First-principles data

According to r2SCAN+rVV10 with HSE06 band edges, PdS (101) [P4$_{2}$/m] grown on BP (110) [F-43m] has a ΔE$_{v}$ (film relative to the substrate) of -0.10 eV and a ΔE$_{c}$ (film relative to the substrate) of -1.17 eV.